{"compound": "ZrNb₃Al₂C₂", "space_group": "No. 156", "system": "(11-20) face, t_film = 7.8 Å", "method": "DFT-PBEsol", "WF [eV]": 3.40}
{"compound": "RhPt₂Bi₄", "system": "thin (001)-oriented layer, about 12 Å thick, orientation given in the ordered crystal's axes, with arsenic in place of the outermost bismuth", "method": "HISS+SOC", "calculated band gap [eV]": 0.00}
{"compound": "InGa4AlP6", "space_group": "Pmm2", "system": "neutral Al-on-Ga antisite (site 4 of 4), 24-atom cell", "method": "DFT-HSE06", "calculated largest eigenvalue gap in the neighborhood of the Fermi level [eV]": 2.167, "calculated energy gap between occupied and unoccupied states [eV]": 2.167}
{"compound": "Sc3PdGaSn", "space_group": "I4/mmm", "method": "rev-vdW-DF2", "remark": "doubtful: it includes the strain energy of another functional's geometry", "E_form [eV atom⁻¹]": -0.67}
{"compound": "CuHg₂GaSe₄", "space_group": "No. 82", "system": "Ni replacing Ga (NiGa), 1 in every 5 substituted", "method": "DFT-r2SCAN", "a-axis lattice constant [angstrom]": 5.916, "unit cell dimension c [angstrom]": 11.50, "mean dopant–neighbour distance over the 4 closest atoms [angstrom]": 2.349, "per-atom volume change ΔV/V_0 [%]": -0.870}
{"compound": "InGa₂AlP₄", "space_group": "No. 156", "system": "Pb replacing In (PbIn), 1 in every 4 substituted", "method": "DFT-HSE06", "substitution energy E_sub [eV]": 2.01}
{"compound": "PdPtAg₂O₄", "space_group": "No. 10", "method": "DFT-HSE06", "remark": "doubtful: it includes the strain energy of another functional's geometry", "energy relative to the composition-weighted average of PdAgO₂ and PtAgO₂ in their P2/m forms [meV/atom]": 43.95}
{"compound": "CsRbIn2O2", "space_group": "Cm", "method": "r2SCAN+D3(BJ)-ATM", "m_h* (harmonic average over directions) [m₀]": 1.046}
{"compound": "BaAu₂Bi₄", "space_group": "No. 136", "system": "Mg replacing Bi (MgBi), Mg doping level: 12.5%", "method": "DFT-PBEsol", "N(E) within ~0.4 eV of E_F [states/eV per atom]": 0.442}
{"compound": "B2NP", "space_group": "Pmc21", "system": "(110) surface, 5.0 Å film", "method": "DFT-HSE06", "calculated min. direct gap [eV]": 3.221}
{"compound": "Ti₂AlC MAX phase", "space_group": "No. 194", "system": "Se replacing C (SeC), 1 in every 8 substituted", "method": "DFT-PBEsol", "N(E) within ~0.4 eV of E_F [states/eV per atom]": 0.443}
{"compound": "CsLiPbSe₂", "space_group": "No. 12", "system": "(0 0 1) face, t_film = 9.8 Å", "method": "r2SCAN+rVV10", "E_vac − E_VBM [eV]": 3.99}
{"compound": "Ba2CuO2F2", "space_group": "I4/mmm", "method": "PBEsol+DMFT", "largest lasting magnetic moment of any d shell in the paramagnetic regime [Bohr magnetons]": 0.780, "largest unscreened (instantaneous) d-shell local moment [Bohr magnetons]": 0.910}
{"compound": "CdTiTeO₆", "space_group": "No. 149", "system": "neutral Cu interstitial (Cuᵢ), 27-site supercell, all Δμ = 0 relative to the elemental phases", "method": "DFT-r2SCAN", "E_form [eV]": 1.76}
{"compound": "Ti₂As", "space_group": "No. 157", "method": "DFT-r2SCAN", "a-axis lattice constant [angstrom]": 6.794, "unit cell dimension c [angstrom]": 3.593}
{"compound": "Sc₂VO₅", "space_group": "No. 82", "method": "DFT-r2SCAN", "maximum atom-resolved spin moment [Bohr magnetons]": 1.008}
{"compound": "Y₂AgAl₈", "space_group": "No. 65", "system": "Sn replacing Al (SnAl) (site 2 of 3), 1 in every 24 substituted", "method": "TPSS", "N(E) within ~0.4 eV of E_F [states/eV per atom]": 0.386}
{"compound": "Na₂LiWO₃F₃", "space_group": "No. 146", "method": "DFT-PBEsol", "crystallographic density D_x [g/cm^3]": 4.529, "average nearest-neighbor distance [angstrom]": 2.010, "a-axis lattice constant [angstrom]": 5.347, "unit cell dimension c [angstrom]": 15.18, "mean bond length at the Na site for 6-fold coordination [angstrom]": 2.343, "mean bond length at the Li site for 6-fold coordination [angstrom]": 2.127}
{"compound": "Ti₂Si", "space_group": "No. 140", "method": "SCAN+rVV10", "N(E) within ~0.2 eV of E_F [states/eV per atom]": 0.458}
{"compound": "ZrS₂Br₂", "system": "ultrathin sheet", "method": "DFT-HSE06", "E_vac − E_VBM [eV]": 6.83}
{"compound": "cubic Laves phase TiCr₂", "system": "Hf replacing Ti (HfTi), 1 in every 8 substituted", "method": "LAK", "N(E) within ~0.4 eV of E_F [states/eV per atom]": 0.571}
{"compound": "ScI₃", "space_group": "No. 148", "system": "ultrathin sheet, 4 ML", "method": "r2SCAN+D3(BJ)-ATM+SOC", "cleavage energy [J m⁻²]": 0.18}
{"compound": "Sc₂CoSi₂", "space_group": "No. 127", "system": "(1 0 0) face, t_film = 6.1 Å", "method": "DFT-PBEsol", "N(E) within ~0.2 eV of E_F [states/eV per atom]": 1.014}
{"compound": "Y₂ScGa₆", "space_group": "No. 191", "system": "(10-10) face, t_film = 19.0 Å", "method": "DFT (LDA)", "WF [eV]": 4.39}